DFT results

LDA predicts that the (010) surface of SnGe2Se3 (Cm) (6.0 Å film) (remark: doubtful: it includes the strain energy of another functional's geometry) has a surface energy per unit area of 0.49 J m⁻².
PBEsol predicts that a (110)-oriented cubic ZrPtSi surface (F-43m) (10.7 Å film) has a surface energy per unit area of 2.18 J m⁻².
PBEsol predicts that a (001)-oriented tetragonal RhCu2 surface (I4/mmm) (5.5 Å film) has a surface energy per unit area of 2.23 J m⁻².
PET-MAD-S 1.6 (machine-learned potential) predicts that a (10-10)-oriented rhombohedral AlCu surface (R-3m) (4.8 Å film) has a surface energy per unit area of 1.21 J m⁻².
PBEsol gives a (001)-oriented orthorhombic MoPt2 surface (Immm) (12.4 Å film) a surface energy per unit area of 2.68 J m⁻².
r2SCAN gives a (0001)-oriented alpha-Ga2O3 surface (R-3c) (6.7 Å film) a surface energy per unit area of 1.19 J m⁻².
MACE-MPA-0 (machine-learned potential) predicts that a (100)-oriented tetragonal MgCd4Se2Te3 surface (I-4m2) (6.7 Å film) has a surface energy per unit area of 0.24 J m⁻².
PBE predicts that the (110) surface of B2 PdCu (Pm-3m) (10.5 Å film) (remark: doubtful: it includes the strain energy of another functional's geometry) has a surface energy per unit area of 1.55 J m⁻².
PBE predicts that a (100)-oriented monoclinic Pd2Ni3 surface (C2/m) (11.2 Å film) has a surface energy per unit area of 1.82 J m⁻².
PW91 predicts that the (111) surface of Pt (Fm-3m) (4.6 Å film) (remark: doubtful: it includes the strain energy of another functional's geometry) has a surface energy per unit area of 1.51 J m⁻². Experimentally, Pt (Fm-3m) has a mean surface energy of 2.28 J/m² (at the melting point).
PBE gives the (110) surface of MgCdO2 (P4/mmm) (9.2 Å film) a surface energy per unit area of 0.47 J m⁻².
PBE gives a (001)-oriented tetragonal TiNbN2 surface (I41/amd) (4.3 Å film) (remark: doubtful: it includes the strain energy of another functional's geometry) a surface energy per unit area of 1.18 J m⁻².
PET-OMat-S (machine-learned potential) predicts that a (11-20)-oriented trigonal MgHgZnTe3 surface (P3m1) (4.5 Å film) has a surface energy per unit area of 0.16 J m⁻².
r2SCAN predicts that a (001)-oriented orthorhombic W2MoSi6 surface (C222) (13.2 Å film) has a surface energy per unit area of 2.10 J m⁻².
PBE gives a (0001)-oriented rhombohedral Sc2O3 surface (R-3c) (7.1 Å film) (remark: doubtful: it includes the strain energy of another functional's geometry) a surface energy per unit area of 1.29 J m⁻².
r2SCAN predicts that a (010)-oriented orthorhombic TiSi surface (Cmmm) (12.3 Å film) has a surface energy per unit area of 1.19 J m⁻².